## Ca4PdO6 (R-3c)
BSE on r2SCAN results
O K-edge linear dichroism: 0.18 Mb
redshift of the first oxygen K-edge peak from the conduction band onset by the Bethe-Salpeter equation: 2.2 eV

## K2NiF4-type Ba2SnO4
BSE on r2SCAN results
O K-edge linear dichroism: 1.67 Mb
redshift of the first oxygen K-edge peak from the conduction band onset by the Bethe-Salpeter equation: -0.3 eV

## thenardite-type Ag2SO4
BSE on r2SCAN results
O K-edge linear dichroism: 0.62 Mb
redshift of the first oxygen K-edge peak from the conduction band onset by the Bethe-Salpeter equation: -3.2 eV

## monoclinic Sc2Si2O7 (No. 14)
BSE on r2SCAN results
O K-edge linear dichroism: 1.108 Mb
redshift of the first oxygen K-edge peak from the conduction band onset by the Bethe-Salpeter equation: 2.0 eV